Simulation summary

Compound & Symmetry & System & Functional & Remark & Maximum zone-center phonon frequency (no LO-TO splitting) [cm⁻¹] \\
\hline
GaAl3P2Sb2 & Cm & - & PET-OMat-S (machine-learned potential) & without LO-TO splitting & 412 \\
W₂N (ditungsten nitride) & P6₃/mmc & (0001)-plane biaxial strain: -0.8% & hybrid DFT (HSE06) & without LO-TO splitting & 610 \\
RhPt₃ & Pm3̄m & - & PET-OMat-S (machine-learned potential) & without LO-TO splitting & 194 \\
cubic trivanadium silicide & - & -2% [110] uniaxial strain & hybrid DFT (HSE06) & without LO-TO splitting & 374 \\
Al₇As₂Sb₅ & R3m & - & DFT (r2SCAN) & without LO-TO splitting & 366 \\
InCdCsBr₂Cl₄ & C2 & using the CsZnInBr₂Cl₄ cell parameters & DFT (PBEsol) & without LO-TO splitting & 265 \\
Cd₄HgSSe₄ & Imm2 & - & DFT (r2SCAN) & without LO-TO splitting & 250 \\
NbTaRu₂N₄ & P3m1 & - & SevenNet-l3i5 (machine-learned potential) & doubtful: it relaxed to a cell whose proportions differ from the given one's by over 8%; without LO-TO splitting & 698 \\
SnZnAgSc & Pmmm & - & PET-OMat-S (machine-learned potential) & without LO-TO splitting & 229 \\
ordered Si₀.₅Ge₀.₃₇₅Sn₀.₁₂₅ & R3m & - & PET-OMat-S (machine-learned potential) & without LO-TO splitting & 461 \\
GaTaMnC & P3̄m1 & - & hybrid DFT (HSE06) & doubtful; without LO-TO splitting & 716 \\
ZnMg₅S₂Te₄ & P3m1 & +2.4% biaxial (0001) strain at constant perpendicular cell length & PET-MAD-S 1.6 (machine-learned potential) & without LO-TO splitting & 358 \\